{"formula": "hexagonal intermetallic Ti6AlSn", "sg": "P-6m2, No. 187", "xc": "r2SCAN meta-GGA", "interband ε2 (0.5 eV)": 85, "interband ε2 (0.75 eV)": 53, "interband ε2 (1 eV)": 43, "interband ε2 (1.25 eV)": 30, "interband ε2 (1.5 eV)": 23, "interband ε2 (2 eV)": 26}
{"formula": "triclinic Sr2AgCuF8 (strontium silver copper fluoride)", "sg": "P-1, No. 2", "xc": "r2SCAN meta-GGA", "elastic constant (C11) [GPa]": 74.2, "elastic constant (C12) [GPa]": 34.9, "elastic constant (C13) [GPa]": 35.2, "elastic constant (C22) [GPa]": 93.6, "elastic constant (C23) [GPa]": 39.0, "elastic constant (C33) [GPa]": 74.8}
{"formula": "orthorhombic intermetallic Fe7Co", "sg": "Immm, No. 71", "xc": "r2SCAN meta-GGA", "colour CIELAB (L*)": 77, "colour CIELAB (a*)": 1, "colour CIELAB (b*)": 2, "colour CIELAB (C*)": 2}
{"formula": "In2UBr2Cl4", "sg": "C2/m", "xc": "HSE06 hybrid DFT", "computed least direct gap [eV]": 3.05}
{"formula": "monoclinic BaGaSb3 (barium gallium antimonide)", "sg": "Cc, No. 9", "xc": "HSE06 hybrid DFT", "computed band gap [eV]": 1.1}
{"formula": "tetragonal intermetallic HfPt6In", "sg": "P4/mmm, No. 123", "xc": "r2SCAN meta-GGA", "remark": "metallic, and in good metals electrons carry most of the heat", "bulk over shear modulus": 2.72, "longitudinal sound speed [km/s]": 4.27, "transverse sound speed [km/s]": 2.12, "mean sound speed [km/s]": 2.38, "Debye temperature [K]": 280, "minimum lattice thermal conductivity [W/(m K)]": 0.74}
{"formula": "trigonal CsSrVBr6 (cesium strontium vanadium bromide)", "sg": "P312, No. 149", "xc": "r²SCAN+U+rVV10", "electron density of states mass [m_e]": 4.4, "effective density of conduction states at 300 K [per cm³]": 2.3e+20, "distance to the next conduction band of its spin [eV]": 1.28, "distance to the conduction bottom of the other spin [eV]": 1.25, "hole mass [m_e]": 11, "hole density of states mass [m_e]": 7.2}
{"formula": "triclinic intermetallic Nb2V5W4", "sg": "P-1, No. 2", "xc": "r2SCAN meta-GGA", "mean Bader basin volume (Nb) [Å³]": 16.1, "mean Bader basin volume (V) [Å³]": 12.2, "mean Bader basin volume (W) [Å³]": 18.2}
{"formula": "NaLa2BiO6", "sg": "P21/c", "xc": "r²SCAN shifted to the HSE06 gap", "refractive index at long wavelengths": 2.03, "electronic permittivity": 4.11, "refractive index at 589 nm": 2.08, "birefringence at long wavelengths": 0.043, "birefringence at 589 nm": 0.044, "Abbe number": 26}
{"formula": "tetragonal intermetallic ZrZn2Ga", "sg": "P4/mmm, No. 123", "xc": "r2SCAN meta-GGA", "interband ε2 (3 eV)": 20, "interband ε2 (5 eV)": 13}
{"formula": "monoclinic intermetallic Sc2CuZn2", "sg": "C2/m, No. 12", "xc": "r2SCAN meta-GGA", "elastic constant (C44) [GPa]": 73.9, "elastic constant (C55) [GPa]": 55.8, "elastic constant (C66) [GPa]": 5.8, "elastic constant (C15) [GPa]": -9.0, "elastic constant (C25) [GPa]": 5.2, "elastic constant (C35) [GPa]": 0.8}
{"formula": "tetragonal Rb2PoAt6", "sg": "I4/m, No. 87", "xc": "r²SCAN+rVV10", "field gradient Vzz (Rb) [×10²¹ V/m²]": -1.49, "field gradient's asymmetry (Rb)": 0.00, "quadrupole coupling size (Rb) [MHz]": 4.80, "highest NQR line (Rb) [MHz]": 2.40, "field gradient Vzz (Po) [×10²¹ V/m²]": 10.4, "field gradient's asymmetry (Po)": 0.00}
{"formula": "monoclinic Ca2YMgS4 (calcium yttrium magnesium sulfide)", "sg": "P2/m, No. 10", "xc": "r2SCAN meta-GGA", "mean Bader basin volume (Ca) [Å³]": 13.1, "mean Bader basin volume (Y) [Å³]": 14.9, "mean Bader basin volume (Mg) [Å³]": 6.0, "mean Bader basin volume (S) [Å³]": 30.5}
{"formula": "trigonal TlPuVCl6 (thallium plutonium vanadium chloride)", "sg": "P-31c, No. 163", "xc": "r²SCAN+U+rVV10", "energy above hull [meV/atom]": 66, "density [g/cm³]": 4.39, "formation energy with spin-orbit coupling [eV/atom]": -1.796}
{"formula": "tetragonal intermetallic MoNi6Ga", "sg": "P4/mmm, No. 123", "xc": "r2SCAN meta-GGA", "electrons per atom (filled shells, Ga 4p)": 2.6, "band centre from the Fermi level (filled shells, Ga 4p) [eV]": -4.52}
{"formula": "tetragonal ordered SrMg0.5Zn0.5", "sg": "P4/mmm, No. 123", "xc": "r2SCAN meta-GGA", "elastic constant (C11) [GPa]": 45.8, "elastic constant (C12) [GPa]": 5.4, "elastic constant (C13) [GPa]": 16.6, "elastic constant (C33) [GPa]": 36.1, "elastic constant (C44) [GPa]": 20.6, "elastic constant (C66) [GPa]": 8.8}
{"formula": "hexagonal intermetallic SmMgGa", "sg": "P-62m, No. 189", "xc": "r2SCAN meta-GGA", "interband ε2 (0.5 eV)": 22, "interband ε2 (0.75 eV)": 38, "interband ε2 (1 eV)": 44, "interband ε2 (1.25 eV)": 41, "interband ε2 (1.5 eV)": 31, "interband ε2 (2 eV)": 27}
{"formula": "orthorhombic NaCm(CO3)2", "sg": "Pmc2_1, No. 26", "xc": "r2SCAN meta-GGA", "electrons per atom (filled shells, Cm 6d)": 1.1, "band centre from the valence band top (filled shells, Cm 6d) [eV]": -4.21, "electrons per atom (filled shells, Cm 5f)": 7.1, "band centre from the valence band top (filled shells, Cm 5f) [eV]": -1.15, "electrons per atom (filled shells, C 2p)": 1.4, "band centre from the valence band top (filled shells, C 2p) [eV]": -6.29}
{"formula": "orthorhombic RhSb2 (rhodium antimonide)", "sg": "Pnnm, No. 58", "xc": "r2SCAN meta-GGA", "mean Bader charge (Rh) [e]": -0.58, "mean Bader charge (Sb) [e]": 0.29}
{"formula": "monoclinic ordered Na0.5Li0.5ZnH3", "sg": "C2/c, No. 15", "xc": "r2SCAN meta-GGA", "distance to the next valence band [eV]": 0.00}
{"formula": "NiPt5", "sg": "P-62m", "xc": "r2SCAN meta-GGA", "log moment slope with log volume": 0.65, "hydrostatic bulk modulus [GPa]": 246}
{"formula": "rhombohedral La8GeAs3Se4", "sg": "R-3m, No. 166", "xc": "r²SCAN+rVV10", "unscreened plasma energy of free electrons [eV]": 3.78, "lowest plasmon [eV]": 1.16, "width of clear window above plasmon [eV]": 0.05, "sunlight absorbed by an opaque piece [%]": 65, "daylight through a 10 nm film [%]": 60, "width of hyperbolic range [eV]": 0.00}
{"formula": "Sr2Pd4InSn", "sg": "P-3m1", "xc": "r2SCAN meta-GGA", "resistivity times mean free path along worst axis [×10⁻¹⁶ Ω m²]": 41.3}
{"formula": "tetragonal Ag3NpF8 (silver neptunium fluoride)", "sg": "I4/mmm, No. 139", "xc": "r²SCAN+U", "mean Bader charge (Ag) [e]": 0.98, "mean Bader charge (Np) [e]": 2.89, "mean Bader charge (F) [e]": -0.73}
{"formula": "cubic intermetallic MgHfCoPt", "sg": "F-43m, No. 216", "xc": "r2SCAN meta-GGA", "interband ε2 (3 eV)": 12, "interband ε2 (5 eV)": 7.6}
{"formula": "In2Sn3F8", "sg": "C2/c", "xc": "HSE06 hybrid DFT", "computed least direct gap [eV]": 3.54, "computed band gap with spin-orbit coupling [eV]": 3.41, "computed least direct gap with spin-orbit coupling [eV]": 3.53}
{"formula": "orthorhombic intermetallic Ti6AlBi", "sg": "Amm2, No. 38", "xc": "r2SCAN meta-GGA", "computed band gap [eV]": 0.0}
{"formula": "triclinic Na3FePd2O6 (sodium iron palladium oxide)", "sg": "P-1, No. 2", "xc": "r²SCAN+U", "field gradient Vzz (Fe) [×10²¹ V/m²]": 6.37, "field gradient's asymmetry (Fe)": 0.54}
{"formula": "rhombohedral K3In3RhO8 (potassium indium rhodium oxide)", "sg": "R-3m, No. 166", "xc": "r²SCAN shifted to the HSE06 gap", "computed onset above band gap [eV]": 0.52, "onset of direct absorption at 10 per μm [eV]": 3.03, "direct absorption at 589 nm [per μm]": 2.1, "efficiency of an ideal solar cell 0.5 μm thick by direct absorption [%]": 10.4}
{"formula": "hexagonal Zr5PtSb3 (zirconium platinum antimonide)", "sg": "P6_3/mcm, No. 193", "xc": "r2SCAN meta-GGA", "mean Bader charge (Zr) [e]": 1.25, "mean Bader charge (Pt) [e]": -1.60, "mean Bader charge (Sb) [e]": -1.55}
{"formula": "orthorhombic C7H8S3", "sg": "P2_12_12_1, No. 19", "xc": "r²SCAN+rVV10", "computed least direct gap [eV]": 3.58}
{"formula": "tetragonal intermetallic BaCaMg2Pd", "sg": "P4/mmm, No. 123", "xc": "r2SCAN meta-GGA", "permittivity at 633 nm (ε1)": -2.4, "permittivity at 633 nm (ε2)": 13}